According to AMSET (on HSE06's bands), NaSi2N3 (Cmc21) has an electron drift mobility in the photodiode of 264.2 cm²/(V s) and a hole mobility in the photodiode of 26.2 cm²/(V s).
At the AMSET (on r2SCAN's bands) level, perovskite SmScO3 shows an electron drift mobility in the photodiode of 7.5 cm²/(V s) and a hole mobility in the photodiode of 4.8 cm²/(V s).
According to AMSET (on r2SCAN's bands), TlGaSe2 (I4/mcm) has an electron drift mobility in the photodiode of 26.8 cm²/(V s) and a hole mobility in the photodiode of 13.0 cm²/(V s).
At the AMSET (on r2SCAN's bands) level, SrLa4ON4 (I4) (wavelength: 193, thickness: 1000, diameter: 30, bias: 2, gap: HSE06, bands: semilocal) shows an electron drift mobility in the photodiode of 79.6 cm²/(V s) and a hole mobility in the photodiode of 24.4 cm²/(V s).
At the AMSET (on r2SCAN's bands) level, ZrSeS (P21/m) (wavelength: 780, thickness: 2000, diameter: 20, bias: 3, gap: HSE06, bands: semilocal) shows an electron drift mobility in the photodiode of 28.7 cm²/(V s) and a hole mobility in the photodiode of 22.7 cm²/(V s).
According to AMSET (on r2SCAN's bands), CsErO2 (P63/mmc) (wavelength: 193, thickness: 1000, diameter: 30, bias: 2, gap: HSE06, bands: semilocal) has an electron drift mobility in the photodiode of 48.0 cm²/(V s) and a hole mobility in the photodiode of 7.9 cm²/(V s).
According to AMSET (on r2SCAN's bands), BaGa2Se4 (Cccm) has an electron drift mobility in the photodiode of 48.0 cm²/(V s) and a hole mobility in the photodiode of 13.1 cm²/(V s).
At the AMSET (on r2SCAN's bands) level, LaSeI (R-3m) shows an electron drift mobility in the photodiode of 2.3 cm²/(V s) and a hole mobility in the photodiode of 3.3 cm²/(V s).
At the AMSET (on HSE06's bands) level, BaTe3 (P-421m) shows an electron drift mobility in the photodiode of 27.8 cm²/(V s) and a hole mobility in the photodiode of 10.1 cm²/(V s).
At the AMSET (on r2SCAN's bands) level, SrSnS3 (Pnma) shows an electron drift mobility in the photodiode of 24.8 cm²/(V s) and a hole mobility in the photodiode of 13.3 cm²/(V s).
At the AMSET (on r2SCAN's bands) level, CsPbBr3 (Pnma) shows an electron drift mobility in the photodiode of 4.0 cm²/(V s) and a hole mobility in the photodiode of 1.0 cm²/(V s).
According to AMSET (on r2SCAN's bands), YInN2 (Pnma) (wavelength: 248, thickness: 2000, diameter: 80, bias: 5, gap: HSE06, bands: semilocal, permittivity: 12.3) (remark: with an input set by hand) has an electron drift mobility in the photodiode of 279.1 cm²/(V s) and a hole mobility in the photodiode of 38.8 cm²/(V s).